{"compound": "Fe₅Si", "space_group": "P4/mmm", "system": "(110) slab, t_film = 7.9 Å", "method": "GGA-PBEsol", "surface formation energy [J m-2]": 2.49}
{"compound": "WMo₂Cr", "space_group": "P4mm", "system": "(110) slab, t_film = 8.7 Å", "method": "r²SCAN", "surface formation energy [J m-2]": 3.15}